Simulation summary

monoclinic ordered Hf₀.₅Zr₀.₅O₂ (space group P2₁/c, #14), Hᵢ by r²SCAN → V(host + one H atom) − V(host) 4.1 Å^3, difference in total cell magnetic moment (with minus without one interstitial H atom) 0.00 μB
hexagonal Mg₁₄AlBi (space group P-6m2, #187), Hᵢ by r²SCAN → V(host + one H atom) − V(host) 3.3 Å^3, difference in total cell magnetic moment (with minus without one interstitial H atom) 0.00 μB
Ga2BiP (space group I-42d), interstitial H by r2SCAN+rVV10 → V(host + one H atom) − V(host) 1.7 Å^3, difference in total cell magnetic moment (with minus without one interstitial H atom) 0.00 μB
beta-Ga2Se3 (space group Cc), interstitial H by rev-vdW-DF2 (remark: in a cell of 10 atoms) → V(host + one H atom) − V(host) 15.7 Å^3
Zn2SiO4 (space group Pbca), interstitial H by r²SCAN → V(host + one H atom) − V(host) 9.1 Å^3, difference in total cell magnetic moment (with minus without one interstitial H atom) 0.00 μB
Ge5Si11 (space group P1), interstitial H by r²SCAN → V(host + one H atom) − V(host) 8.2 Å^3, difference in total cell magnetic moment (with minus without one interstitial H atom) 0.00 μB
Y2Ru2O7 (space group Fd-3m), interstitial H by r²SCAN → V(host + one H atom) − V(host) 4.9 Å^3, difference in total cell magnetic moment (with minus without one interstitial H atom) 0.30 μB
MgCdO2 (space group R-3m), interstitial H by r²SCAN → V(host + one H atom) − V(host) 9.5 Å^3, difference in total cell magnetic moment (with minus without one interstitial H atom) 0.00 μB